- LiZnVO4 [Cmcm]: r2SCAN (remark: without LO-TO splitting) highest zone-center phonon frequency 876 cm⁻¹
- tungsten sulfide (WS₄) [#5]: r²SCAN+D4 density-of-states mass of the electrons 1.57 mₑ, electrons' least distance to the next band, among the states near their edge 0.01 eV, electrons' distance to the next band at their edge 0.01 eV, density-of-states mass of the holes 1.93 mₑ, holes' least distance to the next band, among the states near their edge 0.30 eV, hole mass in the lightest direction 1.11 mₑ
- Tl₂Si₄O₉ [#176]: r2SCAN hole mass in the heaviest direction 2.01 mₑ, holes' distance to the next band at their edge 0.14 eV, electrons' least distance to the next band, among the states near their edge 0.81 eV, holes' least distance to the next band, among the states near their edge 0.06 eV, distance from the electrons' edge to the other spin's 0.00 eV, distance from the holes' edge to the other spin's 0.00 eV
- intermetallic Ra₂AgAu [#38]: r2SCAN formation energy -0.45 eV per atom
- magnesium rhodium boride (MgRhB₄) [#65]: r2SCAN net magnetic moment 0.00 μB per atom
- PbBrCl₃ [#14]: r²SCAN+rVV10 net magnetic moment 0.00 μB per atom
- Na₃Tb(BO₃)₂ [#19]: r²SCAN, quasi-harmonic to first order mean linear thermal expansion at 300 K by r2SCAN 6.9 10⁻⁶/K, mean Grüneisen parameter at 300 K by r2SCAN 0.53, thermal pressure coefficient at 300 K by r2SCAN 1.25 MPa/K, thermal expansion along a at 300 K by r2SCAN 28.4 10⁻⁶/K, thermal expansion along b at 300 K by r2SCAN 33.4 10⁻⁶/K, thermal expansion along c at 300 K by r2SCAN -41.0 10⁻⁶/K
- La₅NS₄ [#166]: r2SCAN phonon-limited resistivity at 300 K along the best direction in r2SCAN 25.96 μΩ cm
- ZnBr3Cl [C2/c]: r2SCAN electronic permittivity 4.34
- potassium strontium gold antimonide (KSrAu₂Sb₂) [#164]: r²SCAN+rVV10 density 7.11 g/cm³, energy above competing phases 2 meV/atom, cohesive energy 3.41 eV/atom, states at Fermi level 0.21 per eV per atom
- Ag2Te [P4/nmm], no spin: HSE06 calculated band gap 1.67 eV [experiment: Ag2Te (P21/c): band gap 0.06 eV]
- LiSbS₂ [#36]: r2SCAN electronic permittivity 8.25
- yttrium ruthenium boride (YRu₂B₂) [#70]: r2SCAN share of sunlight that a flat surface absorbs 48 %, plasmonic quality −ε1/ε2 at 633 nm 0.00, reflectance at 633 nm 52 %, transmittance of daylight through a film 10 nm thick 23 %, contrast of the reflectance between polarisations at 633 nm 6 points, mean ε2 of the transitions between bands from 800 to 2500 nm 23.4
- lanthanum cobalt iridium silicide (LaCoIr₂Si₂) [#65]: PBE density 10.98 g/cm³, energy above competing phases 21 meV/atom, cohesive energy 6.36 eV/atom, states at Fermi level 0.38 per eV per atom
- CsLiHf2S5 [Cm]: r²SCAN+rVV10 net magnetic moment 0.00 μB per atom
- ordered LiHg₀.₅Cd₀.₅Sb [#115]: r²SCANh calculated least direct gap 0.36 eV, density 6.38 g/cm³
- thallium tungsten oxide (Tl₂WO₄) [#216]: r²SCAN+rVV10 net magnetic moment 0.00 μB per atom
- elpasolite-type K2LiFeF6 [Fm-3m]: r²SCAN+U, Reuss's bound at 300 K Reuss bulk modulus at 300 K by r2SCAN+U 46.2 GPa
- SrBeAsH [#156], temperature: 600, doping: 20: a constant relaxation time in r²SCAN with spin-orbit coupling Seebeck coefficient with 10²⁰ electrons per cm³ at 600 K from the bands alone -247 μV/K, Seebeck coefficient with 10²⁰ holes per cm³ at 600 K from the bands alone 175 μV/K
- vanadium iron hydride (V₃Fe₅H) [#123]: r2SCAN volume 11.2 Å³ per atom
- bismuth niobium oxide (BiNbO₄) [#119]: r2SCAN formation energy -2.16 eV per atom
- yttrium copper telluride (YCuTe₂) [#186]: r2SCAN mean electron effective mass 0.55 electron masses
- LiMg2Zr [P4/mmm]: r2SCAN formation energy 0.01 eV per atom
- zirconium indium hydride (Zr₂InH₂) [#139]: phonons alone in r²SCAN, at 300 K mean free path of electrons at 300 K in r2SCAN 3.6 nm
- intermetallic CaHg₃ [#194]: r2SCAN net magnetic moment 0.00 μB per atom
- K2Sb [R-3m]: r²SCAN+rVV10 volume 39.6 Å³ per atom
- intermetallic YNiIn₂ [#63]: r2SCAN density 7.61 g/cm³, energy above competing phases -27 meV/atom, cohesive energy 3.93 eV/atom, states at Fermi level 0.41 per eV per atom
- Tl2GeI4 [P21212]: r²SCAN+rVV10 energy above competing phases 33 meV/atom
- intermetallic KBi₂ [#227]: r2SCAN formation energy -0.35 eV per atom
- Cs₂LaI₃Br₂ [#63]: r2SCAN formation energy -1.89 eV per atom
- SrSc2ZrS6 [P-31m]: r2SCAN volume 25.8 Å³ per atom
- yttrium zinc carbide (Y₃ZnC) [#63]: PBEsol volume 21.8 Å³ per atom